rhombohedral CsBeBr3 in R3m, no. 160, (01-12) surface | r2SCAN+rVV10 (remark: may be polar) | E_surf 0.28 J m-2
monoclinic BaMgScF7 in P21/c, no. 14, (100) surface | r2SCAN+U | E_surf 0.51 J m-2